Simulation summary

r2SCAN meta-GGA gives an O atom (bonded to 1 In, 2 Ga and 1 Zn; 2.82 Å from the defect) at an O vacancy (charge +2; the missing O was bonded to 2 In, 1 Ga and 1 Zn; nearest metals In at 2.3 Å, Zn at 2.4 Å, In at 2.4 Å, Ga at 2.7 Å and Zn at 3.2 Å) in amorphous phase of InGaZnO₄ (3 K/ps quench) (remark: not checked against measurements; a learned potential made the glass; without the cell's charged background, about 0.2 eV higher per unit of positive charge; with the core hole its sign may differ) an initial-state O 1s core-level binding energy shift relative to the O average in the defect-free film of 0.81 eV and an initial-state O 1s core-level shift (CLS) from the same atom's binding energy in the pristine structure of 0.17 eV.